r2SCAN with HSE06 band edges run on orthorhombic strontium bismuth tantalate (space group Cmc2₁, #36), P_O center, site 8b, first coordination shell 1 × Ta, average site–Ta distance 1.89 Å (remark: an unsure finite-size correction; the host's gap is unsure; this method missed its lab check) finished: (−/7+) level relative to the valence band maximum = 3.17 eV, (−/7+) level's depth below the conduction band minimum = 0.60 eV
DD-RSH-CAM run on HfZrO4 (space group Cmmm), Cu on Hf's site (remark: less sure for a partly filled d or f shell; this method missed its lab check) finished: (3−/2−) level relative to the valence band maximum = 5.39 eV, (3−/2−) level's depth below the conduction band minimum = 1.13 eV
r²SCAN run on hexagonal lanthanum oxide (space group P3̄m1, #164), N_O–Zr_La center, most stable configuration of each charge state (remark: its two charges lie on unlike sites or axes; not checked against measurements) finished: (0/3+) level relative to the valence band maximum = 1.28 eV, d(E_T − E_V)/dp, +3/0 level = -18 meV/GPa, pressure coefficient of the (+3/0) transition level relative to the conduction band, as depth below the CBM = 19 meV/GPa
DD-r2SCAN run on zircon (ZrSiO₄), P_Si center, net magnetization 1 μB (q = -2), 0 μB (q = -3), metastable geometry for q = -2 (remark: it has rearranged away from the named sites; one charge is never the lowest (negative U)) finished: (3−/2−) level relative to the valence band maximum = 5.76 eV, (3−/2−) level's depth below the conduction band minimum = 1.92 eV
DD-r2SCAN run on β-gallium oxide, Be_Ga–Cl_O center, most stable configuration of each charge state (remark: not checked against measurements) finished: (0/+) level relative to the valence band maximum = 1.23 eV, d(E_T − E_V)/dp, +1/0 level = -16 meV/GPa, pressure coefficient of the (+1/0) transition level relative to the conduction band, as depth below the CBM = 61 meV/GPa
HISS run on monoclinic zirconia (space group P2₁/c, #14), Cu_Zr center, spin state with total moment 0 μB for defect charge -1 and 1 μB for defect charge -2 (remark: the spin is unsure; this method missed its lab check) finished: (2−/−) level relative to the valence band maximum = 1.67 eV, (2−/−) level's depth below the conduction band minimum = 4.47 eV
dielectric-dependent range-separated hybrid r2SCAN run on vanadium on Zr's site in free-standing monolayer 1T-ZrSe2 (remark: depends on the cell's size; a charge is only barely stable; such values missed their lab check) finished: (0/2+) level relative to the valence band maximum = 0.03 eV, (0/2+) level's depth below the conduction band minimum = 1.79 eV, ε(+2/0) vs. vacuum = -6.46 eV
G0W0 from r2SCAN + r2SCAN relaxation energies run on Al3 In1 P4 (space group P4̄3m, #215), Bᵢ center, alloy with ordered site occupancies (remark: a lower state may be missing; an unsure finite-size correction; a charge may not be stable; the host's gap may be too narrow; not converged with the cell's size; not checked against measurements) finished: (2+/3+) level relative to the valence band maximum = 0.51 eV